Task: estimate the PBEsol result for CdInAlO4 (R3m) (+1.6% biaxial strain in the (11-20) plane, other dimensions held).
Answer: ΔE vs. the undeformed cell 6.706 meV atom⁻¹ and average in-plane stress (tensile positive) 5.645 GPa

Task: estimate the PBE result for GeSi3O8 (#115) (at 3 GPa).
Answer: electron effective mass m* 0.59 m_e

Task: estimate the PET-OMat-S (machine-learned potential) result for Co3Au (#221) (+4.5% uniaxial strain along [111]).
Answer: ΔE vs. the undeformed cell 20.93 meV atom⁻¹ and applied uniaxial stress (σ > 0 for tension) 11.41 GPa

Q: What does r²SCAN give for GaAlO3 (R32) (remark: doubtful: it includes the strain energy of another functional's geometry)?
A: The formation energy is -2.72 eV/atom.

Task: estimate the PBE+D3(BJ) result for Re3VS5Se3 (#156).
Answer: total magnetic moment per atom 0.01 μB/atom

Q: What does PBEsol give for V3Zn (#25) (remark: without LO-TO splitting)?
A: The highest Γ-point phonon frequency is 279 cm-1.

Task: estimate the MACE-MPA-0 (machine-learned potential) result for La3AlO6 (#156).
Answer: formation energy -3.18 eV/atom

Q: What does LDA give for Al8Te3Se3S2 (#156)?
A: The calculated direct band gap is 1.074 eV.

Q: What does revPBE+D3(BJ) give for Ga4NP3 (#115)?
A: The calculated band gap is 0.62 eV.

Task: estimate the SevenNet-l3i5 (machine-learned potential) result for AuLi2AsS4 (#111).
Answer: formation energy -0.48 eV/atom

Q: What does CHGNet 0.3.0 (machine-learned potential) give for RuCoCuAl3 (#38) (+1.2% uniaxial strain along [100])?
A: The ΔE vs. the undeformed cell is 0.517 meV atom⁻¹ and the applied uniaxial stress (σ > 0 for tension) is 1.029 GPa.

Q: What does PBE give for TiAl3O6 (#146)?
A: The volume is 9.3 Å3/atom.